Simulation summary

crystal	symmetry	case	method	volume [Å³/atom]
BaAl4	I4/mmm	-0.75% uniaxial strain along [001]	PBEsol	22.8
GaAlSb$_{2}$	No. 8	ordering with Cm symmetry, 56% of pairs unlike	r2SCAN	29.2